DFT results

[r2SCAN meta-GGA] KCaAs in P4/nmm: elastic shear modulus = 12 GPa, Young's modulus E = 30 GPa